Task: estimate the HSE06 ΔSCF on r2SCAN+rVV10 geometries result for an N atom (bonded to 2 C and Hf, and to Ge of the surface; one of 2 alike) of intact adsorbed HfCp(NMe2)3 on bare Ge(100), with buckled dimers (p(2×2)) (coverage 0.78 per nm²) (remark: its lab check passed, but had no case like this; partly dissociated, with a bond stretched by over 18%).
Answer: N 1s core ionization energy (relative to the vacuum level of the surface with no adsorbate, calibrated using one experimental peak) 403.86 eV

Task: estimate the ωB97M-V//ωB97X-D3(BJ) result for the gas-phase dissociation V(SiMe3)Cl3 → VCl3 + SiMe3 (remark: not checked against measurements).
Answer: dissociation energy at 0 K 1.74 eV

Task: estimate the r²SCAN result for a defect pair of a scandium atom occupying a silicon lattice site and an interstitial oxygen atom in 4H-SiC (4H polytype, charge -1, Cs symmetry, local vibrational mode: the 3rd highest of 3, in a phonon gap) (remark: its lab check passed, but had no case like this).
Answer: harmonic wavenumber 658 cm⁻¹, harmonic frequency ω with the defect oxygen atom labeled as ¹⁸O instead of ¹⁶O 653 cm⁻¹ and harmonic vibrational frequency with carbon-13 substituted for carbon-12 at a neighbouring site 1.41 Å from the defect's oxygen atom 651 cm⁻¹

Task: estimate the TASK result for missing O atom with 2 H atoms added, near the boundary of amorphous HfO₂ on amorphous Al₂O₃ (0.1 Å into the amorphous Al2O3 from interface 1) (remark: one site in one model; a metastable level in HSE06; a nearby site is lower; a lower state of another sort isn't counted; the same calculation in HSE06 missed its lab check).
Answer: ε(+2/+1) − E_VBM, a-HfO₂ 4.29 eV

Task: estimate the r2SCAN-D4//rev-vdW-DF2 result for solid Ga(iPr-guan)2Cl (molecular crystal, space group P21/c, 4 formula units per primitive cell, hypothetical packing copied from the Al analogue) (remark: the same calculation in rev-vdW-DF2 missed its lab check on differences between like compounds).
Answer: sublimation energy at 0 K without ZPE 129.5 kJ/mol, heat of sublimation at 298 K (approximated as static energy − 2RT) 124.6 kJ/mol and D4 vdW part of the vibrationless sublimation energy 85.1 kJ/mol

Q: What does HISS give for a defect pair of a nitrogen atom occupying an oxygen lattice site and a missing oxygen atom in β-Ga₂O₃ (C2/m) (on the O site with 3 Ga neighbours at a mean 1.91 Å and the O site with 4 Ga neighbours at a mean 2.01 Å, net spin 0 μB at charge +1 and 1 μB at charge 0, in a metastable form at charge +1) (remark: one charge is never the lowest (negative U); from an extrapolated curve; such values missed their lab check)?
A: The ΔE_rel at q = 0, initial geometry q = +1 is 2.52 eV.

Q: What does HSE06 on r2SCAN geometries give for an O atom (neighbours Ga at 1.82 Å (which has 4 O), Ga at 1.88 Å (4 O), In at 2.23 Å (6 O); 1.76 Å from the defect) at an O vacancy (charge +2; the missing O was bonded to 1 In and 2 Ga; nearest metals Ga at 1.9 Å, Ga at 2.3 Å, In at 2.5 Å, In at 3.0 Å and Ga at 3.2 Å) in amorphous In-Ga-Zn oxide (In:Ga:Zn = 2:3:1) (remark: such values missed their lab check; a learned potential made the glass)?
A: The ¹⁷O NMR quadrupolar coupling parameter C_Q is 5.64 MHz and the asymmetry parameter η of the electric field gradient tensor is 0.47.

Task: estimate the PBEsol ΔSCF on r2SCAN+rVV10 geometries result for a C atom (bonded to H, 2 C and Mg; C-C 1.37 to 1.48 Å, C-Mg 2.34 Å) of intact adsorbed MgCp2 on SiO₂ (amorphous, dried, strained and exposed Si, free OH: 1.4/nm²) (coverage 0.69 per nm²) (remark: its lab check passed, but had no case like this; one small patch, and a learned potential made the glass; the surface is metastable, as it has a lower form; partly dissociated, with a bond stretched by over 18%; at best metastable, as a reacted form is lower; less sure, as electrons probably drifted into a level that the hole pulls down).
Answer: C 1s core ionization energy (relative to the vacuum level of the surface with no adsorbate, calibrated using one experimental peak) 290.84 eV

Q: What does r2SCAN+rVV10 give for ZrS2 (P-3m1) (1T polytype, in tension along [0001], other stresses relaxed)?
A: The gap between the layers (at 0% tensile strain) is 2.973 Å, the gap between the layers (at 1% tensile strain) is 3.028 Å, the gap between the layers (at 2.5% tensile strain) is 3.110 Å, the gap between the layers (at 5% tensile strain) is 3.251 Å, the gap between the layers (at 7.5% tensile strain) is 3.394 Å and the gap between the layers (at 8.8% tensile strain) is 3.467 Å.

Task: estimate the HSE06 (partly with r2SCAN force constants) + T-matrix and Boltzmann transport result for P on Se's site in zinc-blende ZnSe (F-43m) (charge -1, no free-carrier scattering, 1e20 defects/cm³) (remark: the same calculation in r2SCAN missed its lab check on dopants that give free carriers; the defect's scattering is probably a little low).
Answer: relative reduction in κ_ph (300 K) 11 % and Δ(1/κ) at 300 K 7.3 m K/kW

Task: estimate the DD-r2SCAN result for a defect pair of a titanium atom occupying a hafnium lattice site and an interstitial nitrogen atom in monoclinic HfO₂ (P2₁/c) (net spin 1 μB at charge -2 and 0 μB at charge -3, in a metastable form at charge -2) (remark: one charge is never the lowest (negative U); the same atoms are lower as another defect; such values missed their lab check).
Answer: emission FWHM at 0 K for electron capture in charge state -2 0.49 eV

Q: What does DD-r2SCAN give for a defect pair of a manganese atom occupying a gallium lattice site and a missing nitrogen atom in wurtzite GaN (P6₃mc) (net spin 4 μB at charge +3 and 3 μB at charge +2)?
A: The (3+/2+) triple donor level above the valence band is 0.60 eV and the (3+/2+) triple donor level below the conduction band is 3.09 eV.

Q: What does HSE06+rVV10 on r2SCAN+rVV10 geometries give for one niobium atom on an unsupported 1T-PtSe₂ monolayer with two selenium vacancies, one on each side, at the closest possible distance (remark: the same calculation in r2SCAN+rVV10 missed its lab check; may not be converged)?
A: The energy of the transition state for crossing the sheet, with the free atom as zero is -5.92 eV.

Task: estimate the PBEsol ΔSCF on r2SCAN+rVV10 geometries result for an F atom (bonded to Si of the surface; one of 3 alike) of reacted ClF3 (split into Cl (on N) and 3 × F (on Si)) on clean (0001) surface of β-Si₃N₄ (coverage 0.67 per nm²) (remark: not checked against measurements; the surface is metastable, as it has a lower form; other products may be lower).
Answer: F 1s CLS relative to gas-phase ClF₃ (F bonded to Cl, averaged over 3 atoms) -2.02 eV

Task: estimate the r2SCAN+rVV10//rev-vdW-DF2 result for Cu(dmap)2 adsorbed on Al-terminated θ-CuAl2(001) precovered with 2.7 CH3CH(CH2)CH3 per nm² (1.83 nm² cell, dmap: 1-dimethylamino-2-propoxide) (remark: the same calculation in rev-vdW-DF2 missed its lab check on clean surfaces; the surface itself rearranges; the layer rearranges into a higher form than its reference, and a lower one may exist; the search may have missed a lower arrangement of the layer).
Answer: adsorption energy (negative values indicate binding) -4.70 eV

Q: What does PBE0-D3(BJ)//ωB97X-D3(BJ) give for the gas-phase dissociation Te(NHMe)(NEtMe) → Te(NHMe) + NEtMe (remark: not checked against measurements)?
A: The dissociation energy at 0 K is 1.68 eV.